compound; theory; specific resistance [fΩ m²]
Σ5(310) grain boundary in W with Si at interstitial site 2 and C at interstitial site 3 (3-fold supercell); r2SCAN (our DFT code, on a learned potential's structure); 1.343
a (10-12) grain boundary in Ru with S in hole 1; LDA (SIESTA, on a learned potential's structure, single-ζ); 0.8956
Σ13 coincidence site lattice boundary on the (510) plane in copper; LDA (CP2K, on a learned potential's structure); 0.1066
Σ13(320) grain boundary in Cu with S in hole 1 and O for its roomy atom, in a 2-fold cell; r2SCAN (our DFT code, on a learned potential's structure); 0.682
Σ = 5 (310) grain boundary in pure molybdenum; LDA (SIESTA, on a learned potential's structure, single-ζ); 0.6094
Ru(101̄2) GB with O_i at site 1; LDA (CP2K, unrelaxed, minimal basis); 0.5515
Σ5(310) tungsten grain boundary with boron segregated to interstitial site 1 in a 2-fold supercell; LDA (SIESTA, unrelaxed, basis: double-ζ polarised, reach ang: 12, transmission mesh ang: 130); 1.140
Σ3(111) molybdenum grain boundary with oxygen segregated to interstitial site 1; r2SCAN (our DFT code, on a learned potential's structure, lead ang: 28, transmission mesh ang: 130); 0.9113